Simulation summary

Within an optimally tuned hybrid with spin-orbit coupling, lanthanum copper oxyselenide (space group P4/nmm) is found to have a calculated band-gap energy of 2.99 eV. When it is measured, the band gap is 2.8 eV (direct).
Within r2SCANh, Sr23SnW7MoO48 (space group P-1) is found to have a calculated band-gap energy of 1.88 eV.